SevenNet-l3i5+D3(BJ) (machine-learned potential) gives In2SiGeO7 in Cm, No. 8 an energy of formation of -2.00 eV/atom.
PBEsol predicts that P at the As position (PAs) in In3AsSb2 in P-3m1, No. 164 (1 in 4) has a substitution energy of 0.12 eV.